First-principles data

Calculations on GaAlIn3BAs6 [Cm, monoclinic] with GAM yield a formation energy referenced to the Cm phases of GaAl4BAs6 and GaIn4BAs6 of -10.10 meV per atom.